Simulation summary

Compound & Space group & Theory & Result \\
\hline
orthorhombic Ga$_{4}$Pt$_{2}$CaBa & Amm2 & r²SCAN & nearest neighbours (Pt–Ga) 2.55 Å; nearest neighbours (Ca–Pt) 3.06 Å; nearest neighbours (Ba–Pt) 3.07 Å \\
monoclinic GaIrSr & C2/m & r²SCAN & quadrupole coupling size (Ga) 24.7 MHz; highest NQR line (Ga) 13.3 MHz \\
RbTe2O6 & Fd-3m & r²SCAN & elastic constant (C11) 204 GPa; elastic constant (C12) 72.1 GPa; elastic constant (C44) 55.6 GPa \\
monoclinic Fe$_{2}$GeI$_{8}$ & C2/m & r2SCAN+U+rVV10 & mean Bader charge (Fe) 1.13 e; mean Bader charge (Ge) 0.76 e; mean Bader charge (I) -0.38 e \\